Calculated properties

formula  symmetry  theory  ΔE (1st peak − 1st inflection point) [eV]
monoclinic CrMnO8P2  P21/m, no. 11  r2SCAN  1.8